DFT results

At the r²SCAN level, Rh₂InSi (Pmmn, no. 59) shows a density of 8.80 g/cm³, an energy above competing phases of 16 meV/atom, a cohesive energy of 5.16 eV/atom and a states at Fermi level of 0.30 per eV per atom.

According to r²SCAN, AlSI (Pca2₁, no. 29) has a density of 3.16 g/cm³, an energy above competing phases of -27 meV/atom and a cohesive energy of 3.66 eV/atom.

At the r²SCAN level, lithium boronitride (P2₁/c, no. 14) shows a density of 1.78 g/cm³, an energy above competing phases of -203 meV/atom and a cohesive energy of 4.38 eV/atom. When Li3BN2 (P21/c) is measured, the density is 1.74 g/cm³ (β, monoclinic, experimental density).

At the r²SCAN level, NbMnGe (P-62m) shows a density of 7.92 g/cm³, an energy above competing phases of -58 meV/atom, a cohesive energy of 4.94 eV/atom and a states at Fermi level of 0.57 per eV per atom.